Simulation summary

AM05 gives titanium molybdenum nitride (TiMoN₂) in P-3m1, No. 164 ((0001) plane strained biaxially by +1%) a mean Fermi velocity of 3.270 10⁵ m/s.
r²SCAN predicts that Pt3Ag in Cmmm (remark: doubtful) has a mean Fermi velocity of 5.067 10⁵ m/s.
r²SCAN gives CuNi intermetallic in P-6m2, No. 187 (cell parameters taken from PdNi) a mean Fermi velocity of 3.434 10⁵ m/s and a largest spin moment on one atom of 0.555 μB.
r²SCAN gives LaSnPt2 in P4/mmm (remark: doubtful) a mean Fermi velocity of 6.729 10⁵ m/s.
LDA gives In2NAs in P-4m2 a mean Fermi velocity of 2.717 10⁵ m/s.
revTPSS gives AlAsBiP in Pmm2, No. 25 (under 0.5 GPa) a mean Fermi velocity of 5.707 10⁵ m/s.
r²SCAN gives AuIn3 in C2/m (remark: doubtful) a mean Fermi velocity of 10.04 10⁵ m/s.
LDA predicts that tin cadmium sulfide (SnCdS₂) in P4mm, No. 99 has a mean Fermi velocity of 3.770 10⁵ m/s.
PBEsol gives Eu₂PtAu intermetallic in Fm-3m, No. 225 ((001) plane strained biaxially by -1.2%) a mean Fermi velocity of 2.206 10⁵ m/s, a largest spin moment on one atom of 6.513 μB, an energy relative to the unstrained cell of 1.879 meV/atom and a mean in-plane stress, positive in tension of -1.127 GPa.
AM05 gives Li₂InSn intermetallic in Fm-3m, No. 225 (remark: doubtful) a mean Fermi velocity of 11.17 10⁵ m/s.
revPBE gives rock-salt HfN (remark: doubtful) a mean Fermi velocity of 10.52 10⁵ m/s.
r²SCAN+D3(BJ) predicts that Cd in R-3m, No. 166 (remark: doubtful) has a mean Fermi velocity of 14.55 10⁵ m/s.